Simulation summary

formula & space group & theory & result \\
\hline
Ca3Ni2Zn4 & C2/m & DFT-r2SCAN & plasma frequency 4.11 eV; rms electron group velocity at EF 4.71 ×10⁵ m/s; resistivity–mean free path product (ρλ) 14.7 ×10⁻¹⁶ Ω m²; minimum plasma frequency 3.77 eV; plasma frequency along the direction where it is highest 4.40 eV; ρ0λ along the best axis 13.0 ×10⁻¹⁶ Ω m² \\
NaTl2 & I4/mmm, No. 139 & DFT-r2SCAN & 6s orbital population per Tl atom (occupied states) 1.6; mean energy of the filled thallium 6s states measured from the Fermi level -5.96 eV; 6p orbital population per Tl atom (occupied states) 1.8; mean energy of the filled thallium 6p states measured from the Fermi level -2.40 eV \\